Simulation summary

## rhombohedral MgHfN<sub>2</sub> (R-3m), at p = 5 GPa
PBEsol results
lowest ω<sub>opt</sub>(Γ) (< 0 if imaginary): 172.4 cm-1

## cubic SrAg<sub>2</sub>In (F-43m)
vdW-DF3-opt2 results
lowest ω<sub>opt</sub>(Γ) (< 0 if imaginary): 63.75 cm-1

## HgZn2Te3 (P3m1), +2.4% shear strain between [1-100] and [11-20]
Stillinger-Weber (force field) results
lowest ω<sub>opt</sub>(Γ) (< 0 if imaginary): 37.03 cm-1

## L12 TiCo3 (Pm-3m), -1.5% biaxial strain in the (001) plane
MEAM (force field) results
lowest ω<sub>opt</sub>(Γ) (< 0 if imaginary): 171.7 cm-1